Within DFT (r2SCAN), a Ti-on-vanadium substitution (Ti_{V}) in TaNb4VN6 [#146] (sublattice concentration 1/4) is found to have a substitution energy of -1.35 eV.

Within SevenNet-0 (machine-learned potential), a Pb-on-Al substitution (PbAl) (site 2 of 2) in InAl2B2As5 [#8] (sublattice concentration 1/6) is found to have a substitution energy of 2.00 eV.

A Ni-on-Ag substitution (NiAg) (next to 7 Ag, 2 Au and 2 Ga) in Au3Ag7Ga [#143] (sublattice concentration 1/21) was studied in MACE-MPA-0 (machine-learned potential), where its substitution energy equals 0.47 eV.

Sc substituting for Ti in TiRuPtAl [P4mm] (1 in 8) was studied in DFT (PBEsol), where its substitution energy equals -0.36 eV.